| formula | symmetry | method | remark | energy of mixing from Li2BiNbO6 and Ag2BiNbO6 in the R3 structure [meV/atom] |
|---|---|---|---|---|
| AgBiLiNbO6 | R3, #146 | MACE-MPA-0 (machine-learned potential) | doubtful: the cell and its end members may not have kept one structure | 12.30 |